DFT results

r2SCAN on HSE06 geometries predicts that a tantalum-for-hafnium substitution in polar orthorhombic hafnia (Pca2_1) (charge -1, spin 1, about C1 symmetry, nucleus: Hf with 7 O at 2.05 to 2.26 Å, 3.51 Å from the atom with the most spin) (remark: hardly checked against measurements for such a metal; the electron may be partly the host's own; the isotropic part lacks core polarization) has an isotropic ¹⁷⁷Hf hyperfine coupling a of 4.81 MHz and an axial ¹⁷⁷Hf hyperfine coupling b (A∥ = a + 2b) of 0.20 MHz.